Simulation summary

second transition state for Al–Sb bond cleavage in Al(OH)2(H2O)-SbH2 (AlSb cluster model) by HBr in aqueous solution, 3 further explicit waters, etchant at 1 mol/L, its parts already together, a path on which the metal first binds the new group; at this point: Al-Sb breaks / ωB97M-V/SMD//B3LYP-D4 / Al-Sb Wiberg bond order (bond to the leaving group) 0.28